According to r2SCAN, an O atom (neighbours Zn at 2.00 Å (which has 4 O), In at 2.12 Å (6 O), In at 2.13 Å (3 O), In at 2.25 Å (6 O); 3.93 Å from the defect) at an O vacancy holding one H (charge 0; as H on metal; the missing O was bonded to 2 In and 1 Zn; nearest metals Zn at 1.9 Å, In at 2.1 Å, In at 2.9 Å, In at 3.2 Å and In at 3.4 Å) in amorphous In-Zn-O with In:Zn = 1:1 (remark: a learned potential made the glass; it may ionize in a larger cell; this form is never the stable one in HSE06) has a site-projected s spin magnetisation (PAW sphere) of 0.005 electrons and an α minus β p-electron population in the atom's PAW sphere of 0.041 electrons.
At the LAK on r2SCAN geometries level, an O atom (neighbours Ga at 1.87 Å (which has 5 O), In at 2.23 Å (6 O), In at 2.27 Å (6 O), In at 2.53 Å (4 O); 2.65 Å from the defect) at an O vacancy holding one H (charge 0; as H on metal; the missing O was bonded to 2 In and 1 Ga; nearest metals In at 2.0 Å, Ga at 2.2 Å, Ga at 2.9 Å, In at 3.3 Å and In at 3.6 Å) in amorphous In-Ga-O with In:Ga = 3:1 (remark: a learned potential made the glass; it may ionize in a larger cell; this form is never the stable one in HSE06) shows a site-projected s spin magnetisation (PAW sphere) of 0.009 electrons and an α minus β p-electron population in the atom's PAW sphere of 0.049 electrons.